Calculated properties

Crystal & Symmetry & System & Theory & Result \\
\hline
perovskite NiKF3 & - & +1.5% biaxial strain in (001), no Poisson relaxation & r2SCAN & net spin moment 0.00 μ_B/atom \\
trigonal Cd3Se2Te & #156 & - & HSE06 & volumetric mass density 5.552 g/cm3; average nearest-neighbour interatomic distance 2.688 angstrom; unit cell dimension a 4.444 angstrom; lattice parameter c 10.89 angstrom; average nearest-neighbor distance at the 4-coordinate Cd site 2.724 angstrom \\
cubic AgPt4U & #216 & - & PBEsol & lowest Γ-point phonon frequency excluding acoustic modes (imaginary reported as negative) 33.00 1/cm \\
TaCuAl & Imma & - & HISS & K_0 182 GPa \\